With r²SCAN+rVV10, we obtain for orthorhombic SnIn5Sb3Te (space group No. 20) a net moment of 0.00 μB/atom.
Calculations on tetragonal TiPb15O17 (space group No. 107) with r2SCAN yield a density of 8.70 g/cm³, an energy above competing phases of 7 meV/atom and a cohesive energy of 4.32 eV/atom.
With r2SCAN, we obtain for trigonal VTa2C3 (space group No. 164) a net moment of 0.00 μB/atom.
With r2SCAN, we obtain for orthorhombic Bi24O41As2 (space group No. 16) a static permittivity of 44.9.
With r²SCAN+rVV10, we obtain for orthorhombic SnPdSe2 (space group No. 31) a volume of 21.7 Å³/atom.
With r2SCAN, we obtain for orthorhombic Ir2NiYSi2 (space group No. 74) a density of 10.76 g/cm³, an energy above competing phases of 24 meV/atom, a cohesive energy of 6.37 eV/atom and a states at Fermi level of 0.31 per eV per atom.
Calculations on orthorhombic MnTb2C4 (space group No. 72) with r2SCAN yield a volume of 13.5 Å³/atom.
With Boltzmann equation in r²SCAN, we obtain for tetragonal ordered Mg0.25Cd0.75Te (space group No. 121) (temperature: 300, grain: 20) a mean lattice thermal conductivity at 300 K by the Boltzmann equation in r2SCAN of 4.51 W/(m K), a lattice thermal conductivity in its worst direction at 300 K by the Boltzmann equation in r2SCAN of 4.41 W/(m K), a ratio of the best direction's lattice thermal conductivity to the worst's at 300 K by the Boltzmann equation in r2SCAN of 1.04, a mean width of the phonons, as a share of their frequency, at 300 K by the Boltzmann equation in r2SCAN of 1.70 %, a share of the lattice thermal conductivity that is tunnelling between modes at 300 K by the Boltzmann equation in r2SCAN of 1.78 % and a mean lattice thermal conductivity in r2SCAN at 300 K in grains of 20 nm of 1.02 W/(m K).
Calculations on In3AsS3 (space group R3m) with r2SCAN yield a net moment of 0.00 μB/atom.
With r2SCAN, we obtain for the (021) surface of La2Pt4Cu3 (space group Cmce) a surface energy of 1.18 J/m2.
With r2SCAN, we obtain for the (010) facet of orthorhombic AuLaO3 (space group No. 57) a surface energy of 0.93 J/m2.
With r2SCAN, we obtain for orthorhombic Ti2Ca3O7 (space group No. 63) a density of 3.82 g/cm³, an energy above competing phases of 20 meV/atom and a cohesive energy of 6.35 eV/atom. In experiments on Ti2Ca3O7 (Cmc21), the density is 3.75 g/cm³ (annealed at 1200 C).
With PBEsol, we obtain for the (210) facet of cubic MgLa3N (space group No. 221) a surface energy of 0.96 J/m2.
With r2SCAN, we obtain for hexagonal PdY2Sb2 (space group No. 186) a net moment of 0.00 μB/atom.
Calculations on Hg2SeS (space group P3221) with r2SCAN yield a net moment of 0.00 μB/atom.
With r2SCAN, we obtain for Ruddlesden–Popper TiLaNaO4 a bulk modulus of 123 GPa.